DFT results

AgHgSI [Pmma] | r2SCAN+rVV10 | V$_{zz}$(Ag): 9.65 ×10²¹ V/m² | Ag-site field-gradient asymmetry parameter: 0.83 | V$_{zz}$(S): -8.71 ×10²¹ V/m² | S-site field-gradient asymmetry parameter: 0.52 | magnitude of the S quadrupole coupling constant: 14.6 MHz | highest pure quadrupole resonance frequency of sulfur: 7.64 MHz
InGa3O6 [P-1] | r²SCAN | V$_{zz}$(In): 6.02 ×10²¹ V/m² | In-site field-gradient asymmetry parameter: 0.98 | magnitude of the In quadrupole coupling constant: 112 MHz | highest pure quadrupole resonance frequency of indium: 17.2 MHz
Mg3PtAg [Cmcm] | r²SCAN | V$_{zz}$(Ag): -1.17 ×10²¹ V/m² | Ag-site field-gradient asymmetry parameter: 0.28
YMo$_{2}$Fe$_{10}$ [Immm] | r²SCAN | V$_{zz}$(Y): 2.18 ×10²¹ V/m² | Y-site field-gradient asymmetry parameter: 0.58 | V$_{zz}$(Mo): -4.61 ×10²¹ V/m² | Mo-site field-gradient asymmetry parameter: 0.85 | magnitude of the Mo quadrupole coupling constant: 2.45 MHz | highest pure quadrupole resonance frequency of molybdenum: 0.664 MHz
LaPd$_{4}$As$_{2}$ [P4$_{2}$/mnm] | r²SCAN | V$_{zz}$(La): -5.06 ×10²¹ V/m² | La-site field-gradient asymmetry parameter: 0.60 | magnitude of the La quadrupole coupling constant: 25.2 MHz | highest pure quadrupole resonance frequency of lanthanum: 5.20 MHz | V$_{zz}$(As): -14.4 ×10²¹ V/m² | As-site field-gradient asymmetry parameter: 0.66
TlCu(SO$_{4}$)(OH) [P2$_{1}$/m] | r2SCAN+U+rVV10 | V$_{zz}$(H): 3.96 ×10²¹ V/m² | H-site field-gradient asymmetry parameter: 0.02 | magnitude of the H quadrupole coupling constant: 0.274 MHz | highest pure quadrupole resonance frequency of hydrogen: 0.207 MHz | V$_{zz}$(S): 3.44 ×10²¹ V/m² | S-site field-gradient asymmetry parameter: 0.24
Fe$_{5}$Co$_{6}$Ge [Immm] | r²SCAN | V$_{zz}$(Ge): -0.84 ×10²¹ V/m² | Ge-site field-gradient asymmetry parameter: 0.20 | magnitude of the Ge quadrupole coupling constant: 4.00 MHz | highest pure quadrupole resonance frequency of germanium: 0.664 MHz
Na2Pa2USe6 [C2/m] | r2SCAN+rVV10 | V$_{zz}$(Na): -0.105 ×10²¹ V/m² | Na-site field-gradient asymmetry parameter: 0.18 | magnitude of the Na quadrupole coupling constant: 0.265 MHz | highest pure quadrupole resonance frequency of sodium: 0.133 MHz
LiAg2CuCl4 [Pmn21] | r²SCAN | V$_{zz}$(Cu): -0.62 ×10²¹ V/m² | Cu-site field-gradient asymmetry parameter: 0.51 | magnitude of the Cu quadrupole coupling constant: 3.32 MHz | highest pure quadrupole resonance frequency of copper: 1.73 MHz
YCr2Si2C [P4/mmm] | r²SCAN | V$_{zz}$(Si): 1.16 ×10²¹ V/m² | Si-site field-gradient asymmetry parameter: 0.00 | V$_{zz}$(C): 2.66 ×10²¹ V/m² | C-site field-gradient asymmetry parameter: 0.00
BiAlO$_{3}$ [P4mm] | r²SCAN | V$_{zz}$(Bi): -19.5 ×10²¹ V/m² | Bi-site field-gradient asymmetry parameter: 0.00 | magnitude of the Bi quadrupole coupling constant: 199 MHz | highest pure quadrupole resonance frequency of bismuth: 33.2 MHz | V$_{zz}$(Al): -0.048 ×10²¹ V/m² | Al-site field-gradient asymmetry parameter: 0.00
FeNiAs [P4/nmm] | r²SCAN | V$_{zz}$(As): -3.71 ×10²¹ V/m² | As-site field-gradient asymmetry parameter: 0.00 | magnitude of the As quadrupole coupling constant: 27.9 MHz | highest pure quadrupole resonance frequency of arsenic: 13.9 MHz